Compound; Symmetry; Case; Functional; Result
tetragonal Zr₄NiSn; No. 124; neutral missing tin atom, 24-atom cell; LDA; density of states within about 0.4 eV of the Fermi level 1.300 states/eV per atom
4Hb-tantalum disulphide; No. 194; -; optB88-vdW; density of states within about 0.4 eV of the Fermi level 0.545 states/eV per atom
KAg2SbSe4; I-42m; neutral K vacancy, 32-atom cell; GGA-PBEsol; density of states within about 0.4 eV of the Fermi level 0.295 states/eV per atom
cubic TaFe₄Zn; No. 216; neutral missing zinc atom, 24-atom cell; HSE06; "density of states within about 0.4 eV of the Fermi level 0.528 states/eV per atom; spin polarisation near the Fermi level -40.78 %; net spin moment of the cell 35.77 μB; largest spin moment on one atom 2.825 μB"
infinite-layer SrCuO2; P4/mmm; Al substituting for Cu, 12.5% Al; mBEEF; density of states within about 0.4 eV of the Fermi level 0.157 states/eV per atom
orthorhombic ZrTi₂N₄; No. 63; antimony substituting for titanium, 12.5% Sb; r2SCAN+D3(BJ); density of states within about 0.4 eV of the Fermi level 0.073 states/eV per atom
monoclinic Sc₆IrAg₅; No. 12; neutral iridium-on-silver antisite defect (site 2 of 3), 36-atom cell; HISS; density of states within about 0.4 eV of the Fermi level 0.507 states/eV per atom
trigonal CaZnIn; No. 157; neutral missing indium atom (next to 6 Ca and 3 Zn), 27-atom cell; OFR2; density of states within about 0.4 eV of the Fermi level 0.538 states/eV per atom
hexagonal Ta₂NbV₃N₆; No. 174; neutral missing nitrogen atom, 36-atom cell; HSE06; density of states within about 0.4 eV of the Fermi level 0.216 states/eV per atom
D019 WIr₃; No. 194; titanium substituting for iridium, 1 in 18; HISS+SOC; density of states within about 0.4 eV of the Fermi level 0.437 states/eV per atom
tetragonal BaPtAl₆; No. 123; neutral missing aluminum atom (5-fold site), 32-atom cell; r²SCAN; density of states within about 0.4 eV of the Fermi level 0.330 states/eV per atom
rhombohedral Hf₃Zr₄VN₈; No. 166; neutral vanadium-on-zirconium antisite defect (site 2 of 2), 32-atom cell; SOGGA; "density of states within about 0.4 eV of the Fermi level 0.365 states/eV per atom; spin polarisation near the Fermi level 12.30 %; net spin moment of the cell 5.211 μB; largest spin moment on one atom 1.687 μB"